{"formula": "α-cristobalite SiO2(101) surface with a single-silanol density of 4.9 nm⁻²", "case": "reaction O-SiMe2(NMe2)* + iPrOH → O-SiMe2(OiPr)* + HNMe2 (co-reactant's ligand exchange; following O-H* + SiMe2(NMe2)2 → O-SiMe2(NMe2)* + HNMe2; the grafted Si is bonded to one O of the surface), 1.63 nm² cell", "xc": "ωB97M-V//r2SCAN+rVV10", "remark": "r2SCAN+rVV10 missed its lab check on barriers; a higher saddle may lie on the way", "activation barrier (from the adsorbed state) [eV]": 1.37, "transition-state energy (relative to the separated reactants) [eV]": 0.46, "reverse barrier (from the adsorbed products) [eV]": 1.32}
{"formula": "amorphous InGaZnO4 cooled from the melt at 3 K/ps", "case": "O atom (bonded to 1 Ga and 2 Zn at 1.88 to 2.02 Å), defect-free, quenched sample 7", "xc": "r2SCAN", "remark": "such values missed their lab check; a learned potential made the glass", "quadrupole coupling C_Q of ¹⁷O [MHz]": -4.30, "field-gradient asymmetry η": 0.48}
{"formula": "RuAl", "sg": "Pm-3m", "case": "interstitial F, most stable site, F next to 2 Al and 2 Ru", "xc": "r2SCAN", "remark": "rough, from a coarse k-mesh", "relaxation volume [Å³]": 15.2}
{"formula": "(O2)_i in amorphous In–Ga–Zn–O (In:Ga:Zn = 4:2:3)", "case": "mean over sites beside voids, Fermi level at the conduction band minimum, against O2 gas", "xc": "HSE06", "remark": "a learned potential made the glass; not checked against measurements, and a related check on crystals missed; without dispersion", "formation energy (charge -1) [eV]": 0.61, "formation energy (charge -2) [eV]": 0.33, "formation energy (charge 0) [eV]": 1.38}